Formula & Symmetry & Functional & Result \\
\hline
cubic Ru$_4$Al$_3$ScSr$_8$O$_{24}$ & No. 221 & DFT (r2SCAN) & magnetisation with non-collinear order allowed 0.01 T; m$_{net}$ per magnetic atom (spins free to rotate) 0.07 Bohr magnetons \\
cubic ScFe$_3$O$_6$ & No. 206 & r2SCAN+U & magnetisation with non-collinear order allowed 0.00 T; stabilization energy of the lowest collinear or noncollinear state relative to the ferromagnet 112 meV per magnetic atom \\
Mn2NiGe & I-4m2 & DFT (r2SCAN) & magnetisation with non-collinear order allowed 0.00 T; stabilization energy of the lowest collinear or noncollinear state relative to the ferromagnet 203 meV per magnetic atom \\
cubic Fe$_{12}$Bi$_{11}$LiK$_4$O$_{38}$ & No. 216 & r2SCAN+rVV10 & magnetisation with non-collinear order allowed 0.00 T; stabilization energy of the lowest collinear or noncollinear state relative to the ferromagnet 232 meV per magnetic atom \\
trigonal Mn$_3$Li$_2$GeO$_6$ & No. 157 & r2SCAN+U & magnetisation with non-collinear order allowed 0.00 T; m$_{net}$ per magnetic atom (spins free to rotate) 0.00 Bohr magnetons \\
monoclinic Fe$_3$(PO$_4$)(OH)$_6$·3H$_2$O & No. 12 & r2SCAN+U+rVV10 & magnetisation with non-collinear order allowed 0.00 T; m$_{net}$ per magnetic atom (spins free to rotate) 0.00 Bohr magnetons \\
Fe3GaVO8 & Cm & r2SCAN+U & magnetisation with non-collinear order allowed 0.54 T; stabilization energy of the lowest collinear or noncollinear state relative to the ferromagnet 106 meV per magnetic atom \\
LaMn2Si2 & I4/mmm & DFT (r2SCAN) & magnetisation with non-collinear order allowed 0.50 T; stabilization energy of the lowest collinear or noncollinear state relative to the ferromagnet 173 meV per magnetic atom \\
Mn3AlO6 & Ia-3 & r2SCAN+U & magnetisation with non-collinear order allowed 0.00 T; m$_{net}$ per magnetic atom (spins free to rotate) 0.00 Bohr magnetons \\
rhombohedral Os$_3$Ti$_4$CrSr$_6$K$_2$O$_{24}$ & No. 166 & r2SCAN+U & magnetisation with non-collinear order allowed 0.06 T; m$_{net}$ per magnetic atom (spins free to rotate) 0.61 Bohr magnetons \\
rhombohedral Rh$_2$GaFe$_3$O$_9$ & No. 167 & r2SCAN+U & magnetisation with non-collinear order allowed 0.00 T; m$_{net}$ per magnetic atom (spins free to rotate) 0.00 Bohr magnetons \\
cubic Fe$_{12}$NaCs$_3$O$_{20}$ & No. 202 & r2SCAN+U & magnetisation with non-collinear order allowed 0.00 T; stabilization energy of the lowest collinear or noncollinear state relative to the ferromagnet 295 meV per magnetic atom \\